{"formula": "low-cristobalite SiO2(101) (single-silanol coverage: 4.9 nm⁻²)", "case": "band of the Si-O stretch of O bonded to Hf and Si (mixed with the Hf-O stretch of O bonded to Hf and Si; one mode per cell) at the reacting site after the step Hf-O-H* + AlMe3 → Hf-O-AlMe2* + CH4 (earlier: HfCl4 binds at O-H and loses Cl as HCl, then H2O replaces the grafted group's Cl with OH, releasing HCl (three times)), 1.6 nm² cell", "xc": "rev-vdW-DF2", "remark": "not checked against measurements; the product may have lower forms", "IR band intensity per simulation cell (electric field along the surface normal) [km/mol]": 210}